Computed values

Ti on Hf's site next to a vacancy of O in HfO2 (Pca21) (charge -2, spin 1, on the O site with 4 Hf at a mean 2.18 Å, about C1 symmetry, nucleus: Ti with 6 O at 2.19 to 2.36 Å, part of the defect and with the most spin) was studied in HSE06 (remark: transition-metal guests' couplings missed their lab check; much of the isotropic part may be the PAW potential's error; the electron may be partly the host's own; the orbital term is left out, and may be large), where its smallest-magnitude principal value of the ⁴⁷Ti hyperfine tensor equals 26.6 MHz, its ⁴⁷Ti hyperfine matrix eigenvalue with the second-largest absolute value equals 35.0 MHz, its ⁴⁷Ti hyperfine matrix eigenvalue with the largest absolute value equals 36.9 MHz and its core correction A1c to the isotropic ⁴⁷Ti HFCC equals 47.9 MHz.